Calculated properties

Calculations on SrPr2Si2S8 in #9 with r²SCAN yield an electronic permittivity by r2SCAN of 4.97.
Calculations on RbNaPbO3 in P21/m with r²SCAN yield an electronic permittivity by r2SCAN of 3.76.
With r²SCAN, we obtain for Ba6Y2Ga4O15 in #13 an electronic permittivity by r2SCAN of 3.67.
Calculations on Sr2(O2)F2 in #12 with r²SCAN yield an electronic permittivity by r2SCAN of 2.53.
Calculations on AcOF in F-43m with r²SCAN yield an electronic permittivity by r2SCAN of 3.33.
With r²SCAN, we obtain for half-Heusler TiPtGe in #216 an electronic permittivity by r2SCAN of 17.32.
With r²SCAN, we obtain for NaCd2InTe4 in #121 an electronic permittivity by r2SCAN of 6.63.
With r²SCAN, we obtain for tricadmium silicate in #215 an electronic permittivity by r2SCAN of 4.39.